Simulation summary

With rev-vdW-DF2, we obtain for a two-dimensional crystal of PbAt2 (two layers, parallel, At over a deeper At) an ionization energy of 6.04 eV.

With r2SCAN, we obtain for SnCaSrBaO [Pmm2] (2 + 2 superlattice) a heat of formation of -1.65 eV/atom.